Within r2SCAN, for the best-conducting or the mean polarisation, Th2C in Fd-3m, no. 227 (remark: above a zero of ε1 at 2.89 eV that is too damped to count) is found to have an energy ħω_pl of the lowest plasma resonance (highest-conductivity or mean polarisation) of 14.05 eV.
WBe2 in Fd-3m, no. 227 was studied in PBEsol, where its ΔEf equals -0.30 eV atom⁻¹.
Within r2SCAN, of the electrons alone, CdSn2Br6 in C2/m, no. 12 is found to have an optical anisotropy Δn of 0.222 and a refractive index n of 2.291.
Within r²SCAN, Ba3Pd2 in R-3m, no. 166 is found to have a calculated band-gap energy of 0.00 eV.